[TASK] MgHg₂ZnSe₄ (magnesium mercury zinc selenide) (space group I4̄2m, No. 121): calculated difference between the minimum direct gap and the fundamental gap with the TASK functional = 0.00 eV